DFT results

crystal  space group  case  theory  remark  result  measured
ordered Zr0.25Ti0.75Si  Pm, #6  -  PBEsol  -  N(E) within ~0.4 eV of EF 0.412 states/eV per atom  -
ordered CdSe0.8Te0.1S0.1  C222, #21  -  Stillinger-Weber (force field)  -  aggregate shear-wave velocity VS 2.318 km s⁻¹; Debye temperature from elastic constants 252.6 K  -
ZrO2  P42/nmc  (100) surface, 7.2 Å film  HSE06@PBE  -  electron affinity 1.71 eV  ZrO2 (phase not stated): electron affinity = 2.5 eV
CoRh  R-3m, #166  -  PBE  -  N(E) within ~0.2 eV of EF 1.410 states/eV per atom; mean magnitude of the group velocity on the Fermi surface 3.524 10⁵ m/s; spin polarization near the Fermi level -38.58 %; highest spin magnetic moment among all atomic sites 1.998 μB  -
O3-type NaCrS2  R-3m  (11-20) surface, 5.3 Å film  PET-OMat-S (machine-learned potential)  -  surface formation energy 0.73 J m⁻²  -
FeCo  Cmmm, #65  (100) facet, 7.0 Å thick film  PBEsol  -  average nearest-neighbor distance 2.361 Å; slab thickness between the outermost nuclei 5.486 Å; shortest interatomic distance d_min 2.338 Å  -
InBP2  R3m, #160  S-for-P substitution (4-fold site), 1 of 14 replaced  r²SCAN  -  N(E) within ~0.4 eV of EF 0.186 states/eV per atom  -
Sb4SeTe5  C2/m  Pb substituting for Sb (next to 3 Se and 3 Te), 1 in 12  r²SCAN  doubtful: it includes the strain energy of another functional's geometry  substitutional energy -0.47 eV  -
Hf2ZrSnO8  I-42m  -  revPBE  -  me* 0.93 m_0  -
GaZnPtSr  R3m, #160  -  PET-OMat-S (machine-learned potential)  -  stiffness matrix element C44 15.25 GPa; Poisson's ratio (Hill) 0.342; isotropic aggregate VP 3.455 km s⁻¹; aggregate shear-wave velocity VS 1.693 km s⁻¹; Debye temperature from elastic constants 198.4 K  -
NiAs-type CrSb  P63/mmc  (10-10) surface, 10.3 Å film  PBE  -  N(E) within ~0.2 eV of EF 0.434 states/eV per atom; spin polarization near the Fermi level 44.46 %; highest spin magnetic moment among all atomic sites 3.545 μB  -
PbGeC2  P-4m2, #115  neutral H at an interstitial site, vs. pure elements, 32 atoms/cell  revPBE+D3(BJ)  doubtful: it includes the strain energy of another functional's geometry  formation energy E_f 1.43 eV  -